With r²SCAN, we obtain for Sb2AuTe4 (P3m1) (remark: doubtful: it includes the strain energy of another functional's geometry) a heat of formation of 0.07 eV per atom.

Measurements on NaHS (R-3m) find a formation enthalpy of -238.9 kJ/mol (298.15 K). Calculations on monoclinic NaHS (P2₁/m, No. 11) with GGA-PBEsol yield a heat of formation of -0.71 eV per atom.

Calculations on BaTlO3 (Pm-3m) with TPSS yield a heat of formation of -1.34 eV per atom.

Calculations on triclinic FeCo₃Pd (P1̄, No. 2) (P1̄ ordering, 62% unlike pairs) with HSE (remark: doubtful: it includes the strain energy of another functional's geometry) yield a heat of formation of -0.14 eV per atom.

With PET-OMat-S (machine-learned potential), we obtain for orthorhombic Au₂FeGeSe₄ (Pmn2₁, No. 31) (remark: not the ground state; doubtful: it relaxed to a cell whose proportions differ from the given one's by over 8%) a heat of formation of -0.10 eV per atom.

Calculations on monoclinic MgGeAl₂In₂S₈ (Cm, No. 8) with GGA-PBEsol yield a heat of formation of -0.79 eV per atom.

Calculations on monoclinic Rh₂Ni₄In₇Sn (Pm, No. 6) with GGA-PBEsol yield a heat of formation of -0.09 eV per atom.

With GGA-PBEsol, we obtain for tetragonal TiMnSb (P4/nmm, No. 129) a heat of formation of -0.37 eV per atom.

Calculations on TiNb2Si3Ge3 (C2) with AM05 (remark: doubtful: it includes the strain energy of another functional's geometry) yield a heat of formation of -0.58 eV per atom.

Calculations on orthorhombic ScNb₂In₃ (Cmmm, No. 65) with r²SCAN yield a heat of formation of -0.19 eV per atom.

Calculations on monoclinic Sn₂CdHgS₄ (P2/m, No. 10) with GGA-PBEsol yield a heat of formation of -0.23 eV per atom.

With PET-OMat-S (machine-learned potential), we obtain for trigonal HfTi₃MoTe₁₀ (P3m1, No. 156) (remark: doubtful: it includes the strain energy of another functional's geometry) a heat of formation of -0.58 eV per atom.

Calculations on Ag2P2S7 (C2/m) with BEEF-vdW (remark: doubtful: it includes the strain energy of another functional's geometry) yield a heat of formation of 0.05 eV per atom.

With HSE, we obtain for rhombohedral TiPt₂S₃Se₃ (R3, No. 146) (remark: doubtful: it includes the strain energy of another functional's geometry) a heat of formation of -0.70 eV per atom.

In the lab, SiO2 (P3221) shows a formation enthalpy of -910.94 kJ/mol (alpha quartz). With GGA-PBEsol, we obtain for α-quartz SiO₂ (P3₂21, No. 154) a heat of formation of -2.77 eV per atom.

With rVV10, we obtain for rhombohedral BiSb₃Te₃ (R3̄m, No. 166) a heat of formation of -0.12 eV per atom.

With r²SCAN+rVV10, we obtain for monoclinic MoSnSSe₃ (Cm, No. 8) a heat of formation of -0.43 eV per atom.

Calculations on Cd3S2Te (Immm) with r²SCAN-L yield a heat of formation of -0.56 eV per atom.

With MACE-MPA-0 (machine-learned potential), we obtain for trigonal K₆OSe₂ (P3̄m1, No. 164) a heat of formation of -1.07 eV per atom.

Measurements on HgS (F-43m) find a formation enthalpy of -53.6 kJ/mol (metacinnabar, 298.15 K). With rSCAN, we obtain for zinc-blende HgS a heat of formation of -0.27 eV per atom.

With GGA-PBEsol, we obtain for Ba8LaYN10 (P4) a heat of formation of -0.34 eV per atom.

With PET-MAD-S 1.6 (machine-learned potential), we obtain for tetragonal Rb₂CaMgSb₂ (I4mm, No. 107) a heat of formation of -0.87 eV per atom.

With GGA-PBEsol, we obtain for tetragonal Rh₄IrPtAl₆ (P4/mmm, No. 123) a heat of formation of -1.04 eV per atom.

With r²SCAN+D3(BJ), we obtain for trigonal TiPt₂S₂Se₄ (P3m1, No. 156) a heat of formation of -0.77 eV per atom.